As₄Be₂SiSn (I4̄), (110) slab, terminated by As over BeSi, from the bulk band edges | HSE06 | IP 5.48 eV